Computed values

Compound  Symmetry  Functional  Remark  Energy of mixing ΔE_mix (reference states: ScZnInO₄ and ScZnAlO₄, both in space group R3m) [meV per atom]
ordered ScZnAl₀.₅In₀.₅O₄  Cm  PBEsol  doubtful: the cell and its end members may not have kept one structure  -10.34